First-principles data

formula; functional; result
fcc Pt(110)/orthorhombic YGe(010) junction; r2SCAN+rVV10; "work of separation 4.57 J/m²; shortest distance across 2.45 Å; contact potential 2.84 eV"
cubic ZnSe(110)/sillenite Bi12SiO20(110) heterointerface; r2SCAN+rVV10 with HSE06 band edges; "valence offset (film less substrate) 0.846 eV; conduction offset (film less substrate) -0.183 eV"